First-principles data

[r2SCAN+rVV10] a shorted capacitor of wurtzite AlN (0001) between WSi2(110) electrodes, 8 cation planes thick, tetragonal WSi2 strained to fit the film, abrupt single-domain model, polarized from bottom to top, with one N vacancy in the outermost layer at the top interface, one per 75 Å², neutral cell, planes counted from the interface that the polarization points away from (remark: not checked against measurements; an electrode reconstructed): defect-induced band shift relative to the Fermi level in cation plane 7 = -0.07 eV, defect-induced band shift relative to the Fermi level in cation plane 8 = -0.16 eV
[r2SCAN+rVV10] polar Pca2_1 ZrO₂(001) slab between the (110) faces of two molybdenum electrodes shorted together, 8 cation planes thick, bcc Mo strained to fit the film, abrupt single-domain model, polarization counted from cubic fluorite, polarized from bottom to top, with one O moved from the film's outermost layer into the electrode at the bottom interface, one per 80 Å², neutral cell, planes counted from the interface that the polarization points away from (remark: not checked against measurements): defect-induced band shift relative to the Fermi level in cation plane 7 = 0.00 eV, defect-induced band shift relative to the Fermi level in cation plane 8 = -0.01 eV